{"compound": "the gas-phase protolysis Ta(CH3)2(OH)Cl2 + H2O → Ta(CH3)(OH)2Cl2 + CH4", "method": "ωB97X-D3(BJ)", "d(Ta-C) for the reacting bond of reactant 1 [angstrom]": 2.15, "Mayer bond order (MBO) of the reactive Ta–C bond in the first reactant": 1.09, "Hirshfeld charge q_Ta in reactant 1 [e]": 0.70, "reacting H-O bond distance in reactant 2 [angstrom]": 0.96, "Mayer bond index for the H-O bond that reacts in the second reactant": 1.00}
{"compound": "the transition state of the gas-phase protolysis Ta(CH3)3Cl2 + CH3C(O)OH → Ta(CH3C(O)O)(CH3)2Cl2 + CH4", "system": "singlet path", "method": "ωB97X-D3(BJ)", "length of the breaking Ta–C bond [angstrom]": 2.38, "Mayer bond order of the scissile tantalum–carbon bond": 0.72, "length of the breaking H–O bond [angstrom]": 1.14, "Mayer bond order of the scissile hydrogen–oxygen bond": 0.58, "length of the forming Ta–O bond [angstrom]": 2.15, "BO_Mayer(Ta–O) of the forming bond": 0.53}